{"formula": "rhombohedral Ir4B", "sg": "R-3m", "xc": "GGA-PBEsol", "cell volume per atom [Å^3/atom]": 13.0}
{"formula": "rhombohedral PdB2SiO6", "sg": "R-3", "xc": "GGA-PBEsol", "cell volume per atom [Å^3/atom]": 8.7}
{"formula": "monoclinic Co2Pt5Ni3", "sg": "C2/m", "case": "under biaxial strain of +1.6% in the (001) plane, other dimensions fixed", "xc": "r²SCAN-L", "density of electronic states g(E) within roughly 0.2 eV on either side of the Fermi level [states/eV per atom]": 1.066, "spin polarisation near the Fermi level [%]": -59.87, "largest local spin magnetic moment μ_spin [μ_B]": 1.999}
{"formula": "trigonal BaScRhO6", "sg": "P-31c", "xc": "BEEF-vdW", "calculated electronic band gap [eV]": 0.00}
{"formula": "tetragonal ordered ScRh2Ga0.5Al0.5", "sg": "P4/mmm", "xc": "MACE-MPA-0 (machine-learned potential)", "c44 [GPa]": 90.16, "Poisson's ratio (Hill)": 0.304, "isotropic aggregate V_P [km s⁻¹]": 5.809, "v_t (polycrystal) [km s⁻¹]": 3.081, "Debye temperature derived from elastic moduli [K]": 414.6}
{"formula": "rhombohedral Pb2CdSn2S5", "sg": "R-3m", "case": "biaxially strained by -0.5% in the (0001) plane", "xc": "r²SCAN", "calculated electronic band gap [eV]": 0.38}
{"formula": "monoclinic ordered MgHf0.5Zr0.5N2", "sg": "P2/m", "case": "biaxially strained by +2% in the (001) plane", "xc": "GGA-PBEsol", "cell volume per atom [Å^3/atom]": 11.6}
{"formula": "rhombohedral Hf8SiC3", "sg": "R-3m", "xc": "SevenNet-l3i5 (machine-learned potential)", "formation enthalpy [eV atom⁻¹]": -0.58}
{"formula": "tetragonal Ta4Mn", "sg": "I4/m", "xc": "PET-OMat-S (machine-learned potential)", "cell volume per atom [Å^3/atom]": 16.8}
{"formula": "In4S4SeTe", "sg": "C2/m", "xc": "LDA", "cell volume per atom [Å^3/atom]": 22.3}
{"formula": "TiNi2Pt", "sg": "P4/mmm", "case": "-1.5% biaxial strain in the (001) plane", "xc": "EAM (force field)", "remark": "doubtful: it relaxed to a cell whose proportions differ from the given one's by over 8%", "cell volume per atom [Å^3/atom]": 13.1}
{"formula": "orthorhombic GeH3Cl", "sg": "Cmc21", "case": "P = 4 GPa", "xc": "PET-OMAD-S+D3(BJ) (machine-learned potential)", "remark": "without LO-TO splitting", "highest phonon wavenumber at q = 0 (without LO–TO splitting) [cm-1]": 2164}
{"formula": "TiAu6Sn", "sg": "C2/m", "xc": "MACE-MPA-0 (machine-learned potential)", "remark": "doubtful: it relaxed to a cell whose proportions differ from the given one's by over 8%", "cell volume per atom [Å^3/atom]": 18.7}
{"formula": "cubic TaCo2Cu", "sg": "Fm-3m", "xc": "r²SCAN", "density of electronic states g(E) within roughly 0.2 eV on either side of the Fermi level [states/eV per atom]": 0.319, "mean carrier speed at the Fermi energy [10⁵ m/s]": 3.511}
{"formula": "monoclinic CH7P7O4", "sg": "Pc", "case": "P = 3 GPa", "xc": "LDA", "remark": "doubtful", "effective mass of electrons [m_0]": 1.93}
{"formula": "monoclinic Ca2CoNi3", "sg": "C2/m", "xc": "r²SCAN", "bulk modulus [GPa]": 92}